First-principles data

Formula	Space group	Functional	Remark	Heat of formation [eV per atom]
NiCuAg₅Zn intermetallic	Pmmm	PBEsol	-	0.08
Au₂Cu₃In intermetallic	P6̄2m	HSE06	doubtful: it includes the strain energy of another functional's geometry	-0.06
manganese iron rhodium silicide Mn₄Fe₇RhSi₄	P4̄3m	r2SCAN	doubtful: it includes the strain energy of another functional's geometry	-0.21
lanthanum palladium platinum silicide La₂Pd₅PtSi	Cm	PBEsol	-	-0.91